* w-aluminum nitride, H–Ti defect pair (Hᵢ–Ti_{Al}), charge -2, spin 1, about Cs symmetry, nucleus: Al with 4 N at 1.85 to 1.90 Å, 3.13 Å from the atom with the most spin: r2SCAN on HSE06 geometries ²⁷Al nuclear quadrupole coupling constant (NQCC) -3.21 MHz, Voronoi atomic spin population ρ 0.008 electrons
* alpha-alumina (space group R3̄c), vacancy–Hf defect pair (VAl–HfAl), charge -1, spin 1/2, about C1 symmetry, nucleus: Al with 6 O at 1.88 to 1.94 Å, part of the defect, 3.66 Å from the atom with the most spin: PBEsol on HSE06 geometries ²⁷Al nuclear quadrupole coupling constant (NQCC) 3.95 MHz, Voronoi atomic spin population ρ 0.000 electrons